We ran r2SCAN+DMFT at 600 K with no U on the anions on Ca3LiO6Os (R-3c) (double counting: following, kelvin: 600, wavelength: 200) and found that its reflectance at a wavelength of 200 nm from dynamical mean-field theory is 13 %, its DMFT-calculated linear absorption coefficient for 200 nm light is 12.9 per μm, its photon energy at α = 5 × 10⁴ cm⁻¹ for an insulator in DMFT is 0.7 eV and its fraction of incident solar energy absorbed by the 200 nm insulating layer in DMFT is 45 %.